DFT results

| Formula | Space group | Case | Theory | Remark | Result |
|---|---|---|---|---|---|
| wurtzite CdO | - | - | r2SCAN+SOC | The undoped crystal's own electrons and holes change the coefficient by 10 μV/K or more up to 10¹⁹ per cm³ at 300 K, up to 10²⁰ at 600 K and up to 10²⁰ at 900 K, and the second set's often at heavier doping and lower temperature too. Those values, of which some even have their sign reversed, hang on the gap, and on giving electrons and holes the same relaxation time. r2SCAN usually makes a gap too narrow. HSE06 gives these bands a gap of 1.10 eV | undoped Seebeck coefficient (a, 300 K) -225 μV/K; undoped Seebeck coefficient (a, 600 K) -127 μV/K; undoped Seebeck coefficient (a, 900 K) -102 μV/K; undoped Seebeck coefficient (c, 300 K) -248 μV/K; undoped Seebeck coefficient (c, 600 K) -148 μV/K; undoped Seebeck coefficient (c, 900 K) -123 μV/K |
| ZrSe2 | R-3m | holes | r2SCAN+SOC | The undoped crystal's own electrons and holes change the coefficient by 10 μV/K or more up to 10¹⁹ per cm³ at 600 K and up to 10¹⁹ at 900 K, and the second set's often at heavier doping and lower temperature too. Those values, of which some even have their sign reversed, hang on the gap, and on giving electrons and holes the same relaxation time. r2SCAN usually makes a gap too narrow. HSE06 gives these bands a gap of 0.71 eV | highest power factor over relaxation time (300 K) 8.2 ×10¹⁰ W/(m K² s); highest power factor over relaxation time (600 K) 22 ×10¹⁰ W/(m K² s); highest power factor over relaxation time (900 K) 37 ×10¹⁰ W/(m K² s) |
| BaMn(PO4)F2 | P21/c | - | r2SCAN+U | - | net magnetic moment 0.0 μB per atom |
| rhombohedral Cr2ScYO6 | R3, #146 | - | r2SCAN+U and HSE06 | - | largest shear thickness coupling k2 9.6 %; largest clamped film e31f 0.97 C/m²; largest harvesting figure 6.7 GPa |